Within hybrid DFT (HSE06), a Co$_{\mathrm{Si}}$ center in diamond cubic silicon (space group Fd$\bar{3}$m) (charge -2, spin 3/2, about Td symmetry, nucleus: Si with 4 Si at 2.36 Å, 5.44 Å from the atom with the most spin, mean of 6 alike) (remark: sensitive to the k-mesh; the isotropic part lacks core polarization) is found to have a ²⁹Si HFC A$_{xx}$ (principal value of smallest magnitude) of -0.21 MHz, a ²⁹Si principal hyperfine coupling constant (intermediate in magnitude) of -0.25 MHz and a ²⁹Si principal hyperfine coupling constant of largest magnitude of -0.50 MHz.